K5GaSn2 (P21/m) | r2SCAN meta-GGA | m*h,b 1.5 m_0 | effective mass of holes at 14° to the c-axis 2.1 m_0 | hole eff. mass (14° from bc-plane normal) 3.4 m_0